Simulation summary

HfZrO4 in P-1, Al on Zr's site; HSE; (+/-) thermodynamic transition level above the valence band edge 1.25 eV; (+/-) thermodynamic transition level below the conduction band edge 4.18 eV
(10$\bar{3}$)-oriented Ca$_{4}$Ta$_{2}$O$_{9}$ surface in P2$_{1}$/c, terminated by Ca$_{2}$Ta$_{2}$O$_{5}$ over O, from the bulk band edges; r²SCAN; E$_{vac}$ − E$_{VBM}$ 6.49 eV